formula, system, functional, remark, core-level Hf 4f7/2 binding-energy shift (relative to the substrate's own line) [eV]
"hydroxylated monoclinic HfO2(-111), with 2.3 terminal OH and 2.3 bridging OH per nm²", "surface Hf atom (bonded to 6 O, and to N of the adsorbate; 1.4 Å below the adsorbate-free surface's top heavy atom; one of 2 alike) beside reacted W(NtBu)2(NMe2)2 (turned into C12H31N4OW (with OH from the slab, on Hf and O)), coverage 0.57 per nm²", PBEsol ΔSCF on r2SCAN+rVV10 geometries, "its lab check passed, but had no case like this; other products may be lower; less sure for a transition metal in a compound", 0.05